Calculations on the reaction N-H* + Si2Cl6 → N-Si(SiCl3)Cl2* + HCl (first ligand exchange; SiCl3 = trichlorosilyl) on β-Si3N4(0001) with 6.0 surface NH2 and 6.0 surface NH species per square nanometre (1.50 nm² slab cell) with transition-state theory on ωB97M-V//r²SCAN+rVV10 with a CCSD(T) cluster correction (remark: r2SCAN+rVV10 missed its lab check on barriers) yield a log10 of the rate of crossing the barrier in s⁻¹ (from the gas at 1 Torr, per free site, 100 °C) of 2.3, a log10 of the rate of crossing the barrier in s⁻¹ (from the gas at 1 Torr, per free site, 200 °C) of 1.6, a log10 of the rate of crossing the barrier in s⁻¹ (from the gas at 1 Torr, per free site, 300 °C) of 1.2, a log10 of the rate of crossing the barrier in s⁻¹ (from the gas at 1 Torr, per free site, 400 °C) of 0.9, a log10 of the rate constant of crossing the barrier in s⁻¹ (from the adsorbed state, 100 °C) of 6.8 and a log10 of the rate constant of crossing the barrier in s⁻¹ (from the adsorbed state, 200 °C) of 8.1.